First-principles data

At the rev-vdW-DF2 level, CH3CCH adsorbed on the Rh(211) surface shows a minimum adsorbate–surface C–Rh distance of 2.07 Å, a longest carbon-hydrogen bond length in the adsorbate of 1.11 Å and a longest C-C bond length in the adsorbate of 1.51 Å.
According to rev-vdW-DF2, CCCC adsorbed on the Al/Rh termination of RhAl(110) has a minimum adsorbate–surface C–Rh distance of 2.08 Å, a minimum adsorbate–surface C–Al distance of 2.13 Å and a longest C-C bond length in the adsorbate of 1.38 Å.